First-principles data

## AcMg2Si2 (P4/mmm)
r2SCAN meta-GGA results
mean E_vac for a set of vacancies: 1.54 eV

## BaVN2 (Cmce)
HSE06 hybrid DFT results
calculated minimum direct energy gap: 1.31 eV
calculated band-gap energy (incl. SOC): 1.20 eV

## C14 Laves phase NbFe2 (P63/mmc)
r2SCAN meta-GGA results
cell volume per atom: 13.7 Å³/atom

## Pd15OsSe32 (P-1)
r2SCAN meta-GGA results
bulk elastic modulus: 57 GPa